Simulation summary

| compound | space group | method | result |
|---|---|---|---|
| TlGe2VBr8 | P-3, No. 147 | HSE06 | maximum magnitude of the atomic-sphere moment μ(V) 1.83 μ_B |
| La-Pd-Al compound LaPdAl4 | Cmcm, No. 63 | r2SCAN | incompressibility 86 GPa |
| Zr-Ru-Ir compound Zr4Ru3Ir | Pmmm, No. 47 | r2SCAN | real part of the relative permittivity at 633 nm 1.5; imaginary part of the dielectric function at 633 nm 20 |
| iron aluminum boride Fe6Al2B | Fm-3m, No. 225 | r2SCAN | Fe local moment 2.43 μ_B; Al local moment -0.14 μ_B; B local moment -0.23 μ_B |